compound; space group; system; theory; remark; result
Ag₃TiF₇; No. 160; uniaxially strained by -1% along [112̄0]; HSE12s; -; calculated minimum direct band gap 3.900 eV
ScMg₃AlO₆; No. 160; -; DFT-LDA; -; calculated minimum direct band gap 3.818 eV
ordered ScSe₀.₅S₀.₅; No. 194; -; r²SCAN-L; -; ΔH_f -1.92 eV atom⁻¹
VMo₅; No. 65; -; DFT-LDA; -; atomic volume 14.7 Å³ per atom
CaBeSe₂; No. 122; -; DFT (PBEsol); -; calculated bandgap energy 2.06 eV
LaTi₂Ni; No. 123; using the LaSc₂Ni cell parameters; HISS+SOC; -; "N(E) within ~0.2 eV of E_F 1.085 states/eV per atom; Fermi-surface average of v_F 2.689 10⁵ m/s"
BaCaAg2Sn2; Imm2; -; MACE-MPA-0 (machine-learned potential); -; wavenumber of the lowest-lying optical phonon at the Brillouin zone centre (negative if imaginary) 45.85 cm-1
Rb₃K₃TeS₂Se₃; No. 146; uniaxially strained by +1.5% along [11̄00]; HSE06 hybrid DFT; -; "calculated minimum direct band gap 2.087 eV; E_strain 0.554 meV atom⁻¹; σ (uniaxial, tension positive) 0.316 GPa"
AgCoSe2; I-42d; -; MACE-MPA-0 (machine-learned potential); -; bulk modulus K 53 GPa
NiPSe; No. 156; -; DFT-LDA; -; atomic volume 15.0 Å³ per atom
CuAl₃; No. 164; -; M06-SX; -; "N(E) within ~0.2 eV of E_F 0.262 states/eV per atom; Fermi-surface average of v_F 12.39 10⁵ m/s"
GaAlAsSb; No. 26; -; DFT-LDA; doubtful: it includes the strain energy of another functional's geometry; ΔH_f -0.22 eV atom⁻¹
Nb₃Pd₂; No. 139; +3% (001) biaxial strain; DFT (PBEsol); -; "N(E) within ~0.2 eV of E_F 0.883 states/eV per atom; E_strain 30.68 meV atom⁻¹; mean in-plane stress σ_∥ (positive = tensile) 9.429 GPa"
PdCu2; C2/m; -; HSE06 hybrid DFT; -; N(E) within ~0.2 eV of E_F 0.210 states/eV per atom
MgZn₂S₂Te; No. 156; -; DFT (PBEsol); -; "elastic tensor component C13 36.31 GPa; elastic tensor component C33 102.9 GPa; elastic tensor component C44 20.35 GPa; Poisson's ratio from the Hill-averaged bulk and shear moduli 0.320; longitudinal sound speed in the polycrystalline material 4.688 km s⁻¹; v_t (polycrystal) 2.412 km s⁻¹"
CoNiZnSi; No. 216; -; DFT (PBEsol); doubtful; magnetic moment 0.07 Bohr magnetons per atom